Within transition-state theory on optB88-vdW//r2SCAN+rVV10, methoxo(methyl)bis(methylcyclopentadienyl)hafnium adsorbed on amorphous Si3N4 bearing 4.3 fluorine atoms and 4.3 NH groups per square nanometer (in-plane cell area 1.16 nm², pressure of the gas 10 Pa) (remark: not checked against measurements; one patch of a glass that a learned potential made; the slab has a lower form) is found to have a log10 θeq of the intact molecule at 250 °C, neglecting reactions of -4.4.
H2O adsorbed on a full inhibitor layer of trimethoxy(phenyl)silane (bound by SiPh(OMe)3 + H* → SiC8H11O2* + CH4O; 2.1 per nm²) on amorphous SiO2 with 4.1×10¹⁴ OH/cm² (in-plane cell area 1.45 nm², pressure of the gas 10 Pa) was studied in transition-state theory on optB88-vdW//r2SCAN+rVV10 (remark: r2SCAN+rVV10 missed its lab check on layers' densities and losses; one patch of a glass that a learned potential made; the slab has a lower form), where its log10 θeq of the intact molecule at 250 °C, neglecting reactions equals -5.6.
RuO4 adsorbed on a full inhibitor layer of benzenethiol (bound by PhSH → C6H5S* + ½ H2; 1.9 per nm²), less one molecule per cell, on clean (0001) facet of Ru (in-plane cell area 1.57 nm², pressure of the gas 10 Pa) was studied in transition-state theory on rev-vdW-DF2//r2SCAN+rVV10 (remark: not checked against measurements; with estimated vibrations), where its log10 θeq of the intact molecule at 250 °C, neglecting reactions equals 0.0.
Mo(CO)6 adsorbed on GaN(0001) with 3/4 ML OH and 1/4 ML H2O on the top-layer Ga atoms (in-plane cell area 1.05 nm², pressure of the gas 10 Pa) was studied in transition-state theory on ωB97M-V//r2SCAN+rVV10 (remark: not checked against measurements; the polar slab has an unscreened field; the slab has a lower form), where its log10 θeq of the intact molecule at 250 °C, neglecting reactions equals -9.4.
Tris(cyclopentadienyl)lanthanum adsorbed on a full inhibitor layer of aniline (bound by aniline → C6H6N* + ½ H2; 4.5 per nm²), less one molecule per cell, on bare TiN(100) (1.78 nm² cell, gas at 10 Pa) was studied in transition-state theory on rev-vdW-DF2//r2SCAN+rVV10 (remark: not checked against measurements; with estimated vibrations), where its log10 θeq of the intact molecule at 250 °C, neglecting reactions equals -6.3.
Within transition-state theory on optB88-vdW//r2SCAN+rVV10, dicarbonyl(cyclopentadienyl)cobalt adsorbed on a full inhibitor layer of acetylacetone (enol) (bound by Hacac → C5H7O2* + ½ H2; 2.7 per nm²), less one molecule per cell, on clean (0001) facet of Co (in-plane cell area 1.47 nm², pressure of the gas 10 Pa) (remark: not checked against measurements; with estimated vibrations) is found to have a log10 θeq of the intact molecule at 250 °C, neglecting reactions of 0.0.
Within transition-state theory on r2SCAN+rVV10, TiI4 adsorbed on a full inhibitor layer of aniline (bound by aniline → C6H6N* + ½ H2; 5.4 per nm²) on clean (111) facet of Cu (in-plane cell area 1.48 nm², pressure of the gas 10 Pa) (remark: not checked against measurements; with estimated vibrations) is found to have a log10 θeq of the intact molecule at 400 °C, neglecting reactions of -11.0.
H2O adsorbed on a full inhibitor layer of trimethoxy(propyl)silane (bound by Si(nPr)(OMe)3 + H* → SiC5H13O2* + CH4O; 2.0 per nm²) on a-WO3 with 4.1 OH/nm² (W native oxide model) (in-plane cell area 1.46 nm², pressure of the gas 10 Pa) was studied in transition-state theory on HSE06-D3(BJ)//r2SCAN+rVV10 (remark: r2SCAN+rVV10 missed its lab check on layers' densities and losses; one patch of a glass that a learned potential made), where its log10 θeq of the intact molecule at 250 °C, neglecting reactions equals -8.4.